Calculated properties

ZnSrAsF in P4/nmm, As-site C | r2SCAN with HSE06 band edges (remark: further charges may be stable) | no. of unpaired e⁻ (charge 0): 1 | no. of unpaired e⁻ (charge -1): 0.00